Computed values

* otherwise hydrogen-terminated Ge(001) 2x1 surface, reaction SiH2Cl2(g) → SiHCl2* + H* (dissociative adsorption) at the two atoms of one dimer (bare Ge and bare Ge), 2.56 nm² cell: r2SCAN+rVV10 length of the new Si-Ge bond in the product 2.36 Å, length of the new H-Ge bond in the product 1.54 Å
* Si(001)-(2×1)-H surface, reaction Si2H6(g) + H* → SiH3* + SiH4(g) (exchange with a surface group; the molecule's Si atom gives one of its own H atoms to the leaving group, and takes the surface's) at a surface Ge atom next to Si, 2.36 nm² cell: r2SCAN+rVV10 length of the new Si-Ge bond in the product 2.37 Å, length of the new Si-H bond in the product 1.49 Å